Computed values

With r²SCAN+rVV10, we obtain for the etch step (*Ge)(*Si)(*SiF)SiF + HF(g) → (*Ge)(*SiF)SiF2 + *SiH (HF breaking the Si-Si back bond; Ge in place of one of the site's Si neighbours) on dimerized Si(100)-(2×1) with one terminal Si-F bond per dimer atom (1.18 nm² cell) a length of the new Si-F bond in the product of 1.59 Å and a length of the new Si-H bond in the product of 1.48 Å. Calculations on the etch step (*O)2(*S)SiF + HF(g) + H2O(g) → (*O)(*S)SiF2 + *OH + H2O(g) (HF breaking the Si-O back bond, with H2O as the proton's relay; S in place of one of the site's O neighbours) on hydroxylated α-cristobalite SiO₂(101) surface with a single-silanol density of 4.9 OH/nm² (1.63 nm² cell) with r²SCAN+rVV10 yield a length of the new Si-F bond in the product of 1.59 Å and a length of the new O-H bond in the product of 0.96 Å. With r²SCAN+rVV10, we obtain for the etch step (*N)2(*NH)SiCl + HF(g) + H2O(g) → (*N)2(*NH)SiF + HCl(g) + H2O(g) (HF replacing Cl, with H2O as the proton's relay) on NH₂/NH-terminated β-Si₃N₄(0001) (6.0 NH₂/nm², 6.0 NH/nm²) (1.50 nm² cell) a length of the new Si-F bond in the product of 1.62 Å. With r²SCAN+rVV10, we obtain for the etch step (*Ge)2(*GeH)Si(OH) + HF(g) → (*Ge)2(*GeH)SiF + H2O(g) (HF replacing OH) on Si₀.₅Ge₀.₅(100) fully covered by OH–Si–Ge–H dimers, with the adsorbates on alternating sides of the row (at the Si that starts bonded to O at 1.66, Ge at 2.39, Ge at 2.39 and Ge at 2.46 Å, whose 1.66 Å bond breaks, 1.22 nm² cell) (remark: one random arrangement of the alloy) a length of the new Si-F bond in the product of 1.61 Å. Calculations on the etch step (*NH)2(*O)SiF + HF(g) + HF(g) → (*NH)(*O)SiF2 + *NH2 + HF(g) (HF breaking the Si-N back bond, with a second HF as the proton's relay) on amorphous Si2N2O with 1.7 NH2, 3.4 OH and 3.4 NH per nm² (at the Si that starts bonded to F at 1.59, O at 1.64, N at 1.69 and N at 1.71 Å, whose 1.71 Å bond breaks, 1.18 nm² cell) with r²SCAN+rVV10 (remark: its edge-sharing tetrahedra may be unusually reactive; one patch of a glass that a learned potential made; one site of one small amorphous model; the surface is metastable, as it has a lower form) yield a length of the new Si-F bond in the product of 1.58 Å and a length of the new N-H bond in the product of 1.01 Å.